PBEsol gives the (010) surface of Ga4NP2As (Cm) (3.7 Å film) an electron affinity (EA) of 3.49 eV.
r²SCAN+SOC gives the (010) facet of orthorhombic Ti3Ge (Cmcm) (slab thickness = 9.1 Å) a work function Φ of 4.50 eV.